{"formula": "MgZnS2", "sg": "R3m", "xc": "r²SCAN", "a-axis lattice constant [Å]": 3.901, "cell parameter along the c axis [Å]": 19.16, "density ρ [g cm⁻³]": 3.035, "average nearest-neighbour interatomic distance [Å]": 2.362, "mean Mg–neighbor distance (4 nearest neighbors) [Å]": 2.419}
{"formula": "triclinic Na2Mn3O7 (sodium manganese oxide)", "sg": "#2", "case": "point defect N_{O} (site 5 of 7), 1 in 14", "xc": "PBE+rVV10L", "calculated widest band gap in the vicinity of the Fermi level [eV]": 0.475, "calculated energy separation between the highest filled and lowest empty states [eV]": 0.186}
{"formula": "Ge2Si3", "sg": "C2/m", "xc": "MACE-MPA-0 (machine-learned potential)", "ΔE_f [eV per atom]": 0.02}
{"formula": "trigonal PtTe2 (platinum telluride)", "sg": "#164", "xc": "GGA-PBE", "remark": "doubtful", "DOS near E_F (about ±0.4 eV) [states/eV per atom]": 0.371}